Calculations on the band of the Si-O stretch of O bonded to Mo and Si (one mode per cell) at the reacting site after the step O-MoOCl3* + H2O → O-MoOCl2(OH)* + HCl (earlier: MoOCl4 binds at O-H and loses Cl as HCl) on α-cristobalite SiO2(101) with 4.9 single silanols per nm² (1.6 nm² cell) with GGA-PBEsol (remark: not checked against measurements; the product may have lower forms; rough, from few k-points) yield an IR intensity per cell summed over both in-plane directions of 240 km/mol.